Simulation summary

| formula | system | method | remark | result |
|---|---|---|---|---|
| reaction Ru(PhEt)(chd)* → Ru(chd)* + PhEt* on Ru(0001) | PhEt: ethylbenzene, chd: 1,3-cyclohexadiene | harmonic transition-state theory on optB88-vdW//rev-vdW-DF2 | the same calculation in rev-vdW-DF2 missed its lab check on barriers; the path may rise further; only an estimate, as no saddle converged | log10 of the forward rate constant in s⁻¹ (200 °C) 0.6; log10 of the forward rate constant in s⁻¹ (300 °C) 2.9; log10 of the forward rate constant in s⁻¹ (400 °C) 4.6; log10 of the backward rate constant in s⁻¹ (300 °C, per site at unit coverages) -19.2; log10 of the reaction probability per collision from the gas (300 °C) 0.0 |
| elementary step CHCCHCHCC* + * → CCCHCHCC* + H* on Mo(111) | - | harmonic transition-state theory on RPBE//rev-vdW-DF2 | - | log10 of the forward rate constant in s⁻¹ (200 °C) 8.4; log10 of the forward rate constant in s⁻¹ (300 °C) 9.3; log10 of the forward rate constant in s⁻¹ (400 °C) 9.9; log10 of the backward rate constant in s⁻¹ (300 °C, per site at unit coverages) 5.9 |